Simulation summary

r2SCAN on r2SCAN+rVV10 geometries gives an O atom (in C3H9O3Si; bonded to 2 O) of the adsorbed product of the step O-SiMe3* + O3 → O-SiMe2(OOOMe)* (earlier: SiMe3(NMe2) binds at O-H and loses NMe2 as HNMe2) on α-cristobalite SiO2 (101) with silanol number α_OH = 4.9 nm⁻² (single silanols) (coverage 0.61 × 10¹⁴ cm⁻²) (remark: the product may have lower forms) an O Bader charge (ground state) of -0.06 e.